crystal	system	method	remark	result
a-In–Ga–Zn–O with cation ratio In:Ga:Zn = 2:3:1	In atom (bonded to 6 O at 2.08 to 2.28 Å), defect-free, quenched sample 4	r²SCAN	such values missed their lab check, which had only other elements; a learned potential made the glass	quadrupole coupling constant C_Q of ¹¹⁵In 212 MHz; electric-field-gradient (EFG) asymmetry η 0.48
a-In–Ga–Zn–O with cation ratio In:Ga:Zn = 3:2:1	In atom (bonded to 5 O at 2.07 to 2.30 Å) (the 3rd highest in coupling of 3 such), defect-free, quenched sample 3	HSE06 on r²SCAN geometries	such values missed their lab check, which had only other elements; a learned potential made the glass	quadrupole coupling constant C_Q of ¹¹⁵In -284 MHz
a-In-Zn-O (cation ratio In:Zn = 2:1)	In atom (bonded to 6 O; 3.95 Å from the defect) at an O vacancy holding one H (charge +1; as H on metal; the missing O was bonded to 3 In and 1 Zn; nearest metals Zn at 2.0 Å, In at 2.1 Å, In at 2.2 Å, In at 2.8 Å and In at 3.5 Å)	LAK on r²SCAN geometries	such values missed their lab check, which had only other elements; a learned potential made the glass	quadrupole coupling constant C_Q of ¹¹⁵In 183 MHz
a-In–Ga–Zn–O with cation ratio In:Ga:Zn = 3:1:1	In atom (bonded to 5 O at 2.03 to 2.35 Å) (the higher in coupling of 2 such), defect-free, quenched sample 7	r²SCAN	such values missed their lab check, which had only other elements; a learned potential made the glass	quadrupole coupling constant C_Q of ¹¹⁵In 274 MHz; electric-field-gradient (EFG) asymmetry η 0.88
amorphous In-Zn oxide (In:Zn = 1:3)	In atom (bonded to 5 O; 3.53 Å from the defect) at interstitial H (charge -1; as H on metal; nearest metals Zn at 1.6 Å, Zn at 1.7 Å, Zn at 2.7 Å, In at 2.9 Å and Zn at 3.2 Å)	r²SCAN	such values missed their lab check, which had only other elements; a learned potential made the glass; usually not the lowest form at this charge; includes a lasting rearrangement of the glass	quadrupole coupling constant C_Q of ¹¹⁵In -117 MHz; electric-field-gradient (EFG) asymmetry η 0.49
a-In–Ga–Zn–O with cation ratio In:Ga:Zn = 10:1:1	In atom (bonded to 5 O at 2.03 to 2.22 Å), defect-free, quenched sample 5	HSE06 on r²SCAN geometries	such values missed their lab check, which had only other elements; a learned potential made the glass	quadrupole coupling constant C_Q of ¹¹⁵In 211 MHz
am-In2O3	In atom (bonded to 5 O; to 6 O without the defect; 2.45 Å from the defect) at an O vacancy holding two H (charge +2; as one H on metal and a hydroxyl; the missing O was bonded to 3 In; nearest metals In at 2.2 Å, In at 2.3 Å, In at 2.4 Å, In at 3.2 Å and In at 3.2 Å)	HSE06 on r²SCAN geometries	such values missed their lab check, which had only other elements; a learned potential made the glass	quadrupole coupling constant C_Q of ¹¹⁵In 250 MHz
amorphous In-Ga oxide (In:Ga = 2:1)	In atom (bonded to 6 O; 3.40 Å from the defect) at interstitial H (charge +1; as a hydroxyl; nearest metals In at 2.5 Å, Ga at 2.6 Å, In at 2.6 Å, Ga at 2.8 Å and In at 2.8 Å)	HSE06 on r²SCAN geometries	such values missed their lab check, which had only other elements; a learned potential made the glass	quadrupole coupling constant C_Q of ¹¹⁵In -210 MHz
a-In-Ga-O (cation ratio In:Ga = 1:1)	In atom (bonded to 4 O; to 5 O without the defect; 2.44 Å from the defect) at an O vacancy holding one H (charge +1; as H on metal; the missing O was bonded to 1 In and 2 Ga; nearest metals Ga at 1.9 Å, Ga at 1.9 Å, In at 2.4 Å, In at 3.4 Å and Ga at 3.5 Å)	HSE06 on r²SCAN geometries	such values missed their lab check, which had only other elements; a learned potential made the glass	quadrupole coupling constant C_Q of ¹¹⁵In -282 MHz
amorphous In-Ga oxide (In:Ga = 3:1)	In atom (bonded to 5 O; 3.78 Å from the defect) at interstitial H (charge +1; as a hydroxyl; nearest metals In at 2.5 Å, In at 2.7 Å, In at 2.9 Å, In at 3.2 Å and In at 3.3 Å)	r²SCAN	such values missed their lab check, which had only other elements; a learned potential made the glass	quadrupole coupling constant C_Q of ¹¹⁵In 315 MHz; electric-field-gradient (EFG) asymmetry η 0.66
a-In–Ga–Zn–O with cation ratio In:Ga:Zn = 4:1:1	In atom (bonded to 6 O; 3.28 Å from the defect) at interstitial H (charge +1; as a hydroxyl; nearest metals In at 2.5 Å, In at 2.5 Å, In at 2.8 Å, In at 3.0 Å and In at 3.3 Å)	LAK on r²SCAN geometries	such values missed their lab check, which had only other elements; a learned potential made the glass	quadrupole coupling constant C_Q of ¹¹⁵In -239 MHz
a-In–Ga–Zn–O with cation ratio In:Ga:Zn = 5:1:3	In atom (bonded to 5 O; 2.44 Å from the defect) at interstitial H (charge +1; as a hydroxyl; nearest metals Zn at 2.4 Å, Ga at 2.4 Å, In at 2.4 Å, In at 2.5 Å and Zn at 2.6 Å)	HSE06 on r²SCAN geometries	such values missed their lab check, which had only other elements; a learned potential made the glass	quadrupole coupling constant C_Q of ¹¹⁵In -354 MHz
a-In-Zn-O (cation ratio In:Zn = 5:1)	In atom (neighbours O at 2.06, 2.10, 2.11, 2.15 and 2.22 Å; nearest metal In at 3.14 Å; 2.58 Å from the defect) at interstitial H (charge +1; as a hydroxyl; nearest metals In at 2.6 Å, In at 2.6 Å, In at 2.6 Å, In at 2.8 Å and In at 3.4 Å)	HSE06 on r²SCAN geometries	such values missed their lab check, which had only other elements; a learned potential made the glass	quadrupole coupling constant C_Q of ¹¹⁵In 300 MHz; electric-field-gradient (EFG) asymmetry η 0.27
amorphous In-Ga-Zn oxide (In:Ga:Zn = 2:1:2)	In atom (bonded to 6 O at 2.08 to 2.43 Å), defect-free, quenched sample 7	r²SCAN	such values missed their lab check, which had only other elements; a learned potential made the glass	quadrupole coupling constant C_Q of ¹¹⁵In -228 MHz; electric-field-gradient (EFG) asymmetry η 0.78
amorphous In-Ga-Zn oxide (In:Ga:Zn = 5:1:6)	In atom (bonded to 6 O; 3.68 Å from the defect) at an O vacancy holding two H (charge +2; as one H on metal and a hydroxyl; the missing O was bonded to 1 In and 2 Zn; nearest metals Zn at 1.9 Å, Zn at 2.0 Å, In at 2.2 Å, Zn at 2.7 Å and Zn at 3.1 Å)	LAK on r²SCAN geometries	such values missed their lab check, which had only other elements; a learned potential made the glass	quadrupole coupling constant C_Q of ¹¹⁵In -75 MHz
a-In–Ga–Zn–O with cation ratio In:Ga:Zn = 2:1:3	In atom (bonded to 6 O; to 5 O without the defect; 3.34 Å from the defect) at interstitial H (charge -1; as H on metal; nearest metals Ga at 1.6 Å, Zn at 1.9 Å, Zn at 3.1 Å, In at 3.2 Å and In at 3.3 Å)	HSE06 on r²SCAN geometries	such values missed their lab check, which had only other elements; a learned potential made the glass; usually not the lowest form at this charge; includes a lasting rearrangement of the glass	quadrupole coupling constant C_Q of ¹¹⁵In 311 MHz